We ran r2SCAN ΔSCF on r2SCAN+rVV10 geometries on a Si atom (bonded to O and 3 C) of intact adsorbed SiMe3(OMe) on pristine (010) facet of Pnma NiSi (smallest lattice constant b) (0.89 nm⁻² coverage) (remark: its lab check passed, but had no case like this; the thin slab distorts; the surface is metastable, as it has a lower form; the hole is probably overscreened in this small cell) and found that its binding energy Eb of the silicon 2p3/2 level with respect to the Fermi energy after calibration to one experimental line is 102.17 eV, its Si 2p3/2 chemical shift referenced to the substrate's own Si 2p3/2 line is 2.61 eV and its screening component of the substrate-referenced silicon 2p3/2 binding-energy shift is 1.93 eV.
When wurtzite InN is calculated with PBEsol, the lattice constant a is 3.538 Å and the lattice parameter c is 5.716 Å. When InN (P63mc) is measured, a = 3.54 Å (wurtzite, 298 K).
When HfCl4 adsorbed on bare Cu(110) (1.08 nm² cell) is calculated with r2SCAN+rVV10, the molecular adsorption energy, E(surface + molecule) − E(surface) − E(molecule) is -2.57 eV.
When C14 SrMg2 (relaxed using the r2SCAN functional) is calculated with LAK + Boltzmann transport with a constant mean free path (remark: the same calculation in r2SCAN missed its lab check), the ordinary low-field Hall coefficient RH for B ∥ a at 295 K (negative for electrons) is 10.8 ×10⁻¹⁰ m³/C, the RH (ordinary, B → 0, B ∥ c, T = 295 K, negative if electron-like) is 2.40 ×10⁻¹⁰ m³/C and the direction-averaged ordinary low-field Hall coefficient RH at 295 K (negative for electrons) is 7.98 ×10⁻¹⁰ m³/C.